Calculated properties

1. NaLaZr2O6 (I-42m), at 4 GPa: DFT-PBEsol volume 13.1 Å³/atom
2. Si2CGe (Cm), -2.4% biaxial strain in the (010) plane: DFT-PBE volume 14.8 Å³/atom